Computed values

compound  symmetry  case  theory  result  lab value
SnSi7Ge7C  No. 160  -  DFT-LDA  Vickers hardness (empirical estimate) 8.240 GPa; longitudinal speed of sound in a polycrystal 6.049 km/s; transverse speed of sound in a polycrystal 3.543 km/s; elastic Debye temperature 431.2 K  -
Pd  Fm-3m  neutral O interstitial, 27-atom cell, from the pure elements  GGA-PBE  formation energy 1.23 eV  -
ScGaAs2  No. 156  -  r2SCAN meta-GGA  highest zone-centre vibration of the computed cell 281.8 cm⁻¹  -
sphalerite-type cadmium(II) selenide  -  -  r2SCAN meta-GGA  lattice constant a 6.138 Å; density 5.497 g/cm³; mean distance to the nearest neighbour 2.658 Å; mean distance from Se to its 4 nearest neighbours 2.658 Å  a = 6.05 Å (β (cubic)), density 5.66 g/cm³ (zinc blende)